Computed values

r2SCAN meta-GGA gives In2SbP (P-4m2) an incompressibility of 53 GPa.

GGA-PBEsol predicts that the C_N defect (next to 5 Hf and 1 Zr) in monoclinic Hf3Zr2N4 (#12) (12.5% C) has a N(E) within ~0.4 eV of EF of 0.377 states/eV per atom.

DFT-LDA gives the Se_S defect in orthorhombic ordered MgS0.25Te0.75 (#31) (1 in 4) (remark: doubtful: it includes the strain energy of another functional's geometry) a substitution energy E_sub of 0.51 eV.

GGA-PBEsol predicts that Hg substituting for Zn (site 1 of 3) in SrZn11 (I41/amd) (1 in 22) has a N(E) within ~0.4 eV of EF of 0.196 states/eV per atom.

SCAN gives trigonal TiTa3W2N6 (#156) a N(E) within ~0.4 eV of EF of 0.316 states/eV per atom, a degree of spin polarisation around EF of -18.05 % and a maximum atom-resolved spin moment of 0.292 μB.

DFT-LDA predicts that the Ge_Al defect (site 1 of 4) in orthorhombic Al6As5Sb (#25) (1 in 12) (remark: doubtful: it includes the strain energy of another functional's geometry) has a substitution energy E_sub of 1.47 eV.

r2SCAN meta-GGA predicts that the (001) surface of V2Pd3 (Cmcm) (8.7 Å film) has a vacuum work function of 4.74 eV.

MACE-MPA-0 (machine-learned potential) predicts that the Pt_Ni defect (site 2 of 3) in orthorhombic Fe2Pd3Ni3 (#47) (1 in 12) has a substitution energy E_sub of -0.31 eV.